Formula; System; Functional; Average Ru–F bond length between deposited atoms and the substrate [Å]
F adatom on hcp Ru(11-20), one per simulation cell; 80 Å² surface supercell; r²SCAN; 2.09